First-principles data

* F⁻-induced Si–Si bond scission in the silicon model cluster Si(SiH3)2(OH)–SiH3 in water, 3 additional explicit water molecules, 1 M etchant, associative mechanism: PBE0-D3(BJ)/SMD//B3LYP-D4 (remark: this method missed its lab check) relative Gibbs energy of the pre-reactive complex (25 °C, separated reactants as zero) 16.1 kJ mol⁻¹, G(TS1) − G(separated reactants) for Si–F formation at 25 °C 51.9 kJ mol⁻¹, ΔG(INT) vs. separated reactants (adduct, 25 °C) 49.0 kJ mol⁻¹, free-energy change at 25 °C on going from the separated reactants to the second transition state (in which Si–Si breaks and H is transferred) 77.1 kJ mol⁻¹, relative Gibbs energy of the post-reaction complex (25 °C, separated reactants as zero) -31.5 kJ mol⁻¹
* the aqueous cleavage of the Ge-O bond of GeCl2(OH)-OGeH3 (a cluster model of GeO2) by HCl, 3 further explicit waters, etchant at 1 mol/L, its parts already together, associative path: LC-ωPBE-D3(BJ)/SMD//B3LYP-D4 (remark: this method missed its lab check) relative Gibbs energy of the pre-reactive complex (25 °C, separated reactants as zero) 12.4 kJ mol⁻¹, G(TS1) − G(separated reactants) for Ge–Cl formation at 25 °C 34.5 kJ mol⁻¹, free energy of intermediate 1 (adduct) at 25 °C with respect to the separated reactants 31.5 kJ mol⁻¹, free energy of intermediate 2 (an adduct) with respect to the isolated reactants at 25 °C 29.7 kJ mol⁻¹, relative Gibbs energy of TS3 (Ge-O scission, 25 °C, separated reactants = 0) 44.1 kJ mol⁻¹, relative Gibbs energy of the post-reaction complex (25 °C, separated reactants as zero) 24.2 kJ mol⁻¹
* H3O⁺-assisted hydrolysis of Si(NH2)3–N(CH3)SiH3 (a cluster mimicking SiCN) at the Si–N bond in water, 3 additional explicit water molecules, 1 M etchant, associative mechanism: r2SCAN-D4/SMD//B3LYP-D4 (remark: this method missed its lab check) relative Gibbs energy of the pre-reactive complex (25 °C, separated reactants as zero) -29.1 kJ mol⁻¹, G(TS1) − G(separated reactants) for Si–O formation at 25 °C -8.6 kJ mol⁻¹, free energy of intermediate 1 (adduct) at 25 °C with respect to the separated reactants -25.2 kJ mol⁻¹, ΔG of TS2 vs. separated reactants (H transfer, 25 °C) -11.0 kJ mol⁻¹, free energy of intermediate 2 (an adduct) with respect to the isolated reactants at 25 °C -15.2 kJ mol⁻¹, ΔG(TS3, 2 H transfers) vs. separated reactants at 25 °C -13.1 kJ mol⁻¹
* splitting of the Si–Br bond in SiH(SiH3)2–Br (a cluster mimicking Si after halogen-based etching) on reaction with HF under aqueous conditions, direct mechanism with no adduct intermediate, 3 additional explicit waters, etchant concentration 1 mol/L: PBE0-D3(BJ)/SMD//B3LYP-D4 (remark: this method missed its lab check) relative Gibbs energy of the pre-reactive complex (25 °C, separated reactants as zero) 32.5 kJ mol⁻¹, relative Gibbs energy of the post-reaction complex (25 °C, separated reactants as zero) -11.1 kJ mol⁻¹
* oxidation of the Ge–Si bond in the SiGe cluster model Ge(SiH3)3-SiH3 by H2O2 in aqueous solution, +3 explicit H2O, 1 M etchant, 1-step oxidation: ωB97M-V/C-PCM//B3LYP-D4 (remark: this method missed its lab check) relative Gibbs energy of the pre-reactive complex (25 °C, separated reactants as zero) 34.1 kJ mol⁻¹, Gibbs energy of the transition state relative to the separated reactants (Ge-O forms, Si-O forms, Ge-Si breaks, O-O breaks and 3 H transfers, 25 °C) 136.7 kJ/mol, relative Gibbs energy of the post-reaction complex (25 °C, separated reactants as zero) -375.8 kJ mol⁻¹
* the aqueous cleavage of the Si-H bond of SiH(SiH3)2-H (a cluster model of silicon) by OH⁻, 4 further explicit waters, etchant at 1 mol/L, associative path: DLPNO-CCSD(T)/CBS//B3LYP-D4 plus ωB97M-V/SMD solvation (remark: this method missed its lab check) relative Gibbs energy of the pre-reactive complex (25 °C, separated reactants as zero) 32.5 kJ mol⁻¹, G(TS1) − G(separated reactants) for Si–O formation at 25 °C 52.2 kJ mol⁻¹, free energy of intermediate 1 (adduct) at 25 °C with respect to the separated reactants 43.9 kJ mol⁻¹, ΔG of TS2 vs. separated reactants (Si–H cleavage, 25 °C) 80.6 kJ mol⁻¹, second-intermediate free energy referenced to the free reactants (bond broken, entering group bonded to the centre, 25 °C) 67.5 kJ mol⁻¹, relative Gibbs energy of the post-reaction complex (25 °C, separated reactants as zero) -58.3 kJ mol⁻¹
* H3O⁺-promoted Si–O hydrolysis of the PSG cluster model SiF3-OPO(OH)2 in water, 3 additional explicit water molecules, 1 M etchant, associative mechanism: r2SCAN-D4/SMD//B3LYP-D4 (remark: this method missed its lab check; probably too high, as the hydronium must stay beside the bond) relative Gibbs energy of the pre-reactive complex (25 °C, separated reactants as zero) 3.9 kJ mol⁻¹, G(TS1) − G(separated reactants) for Si–O formation at 25 °C 21.8 kJ mol⁻¹, free energy of intermediate 1 (adduct) at 25 °C with respect to the separated reactants 5.5 kJ mol⁻¹, free energy of intermediate 2 (an adduct) with respect to the isolated reactants at 25 °C -7.8 kJ mol⁻¹, G(TS3, Si-O breaking + H transfer) − G(separated reactants) at 25 °C 19.4 kJ mol⁻¹, relative Gibbs energy of the post-reaction complex (25 °C, separated reactants as zero) 0.6 kJ mol⁻¹
* aqueous reaction of water with the GaP model cluster Ga(OH)2(H2O)-PH2 that breaks the Ga–P bond, model with 4 extra explicit waters, bond hydrolysis in pure water: PBE0-D3(BJ)/SMD//B3LYP-D4 (remark: this method missed its lab check; includes the metal's uptake of water; the metal may hold too few waters) relative Gibbs energy of the pre-reactive complex (25 °C, separated reactants as zero) -19.1 kJ mol⁻¹, Gibbs energy of the first transition state relative to the separated reactants (2 H transfers, 25 °C) 43.9 kJ/mol, G_rel of the intermediate (bond retained, no new ligand but H₂O on the metal, T = 25 °C, isolated reactants as zero) 12.7 kJ mol⁻¹, relative Gibbs energy of the post-reaction complex (25 °C, separated reactants as zero) -11.1 kJ mol⁻¹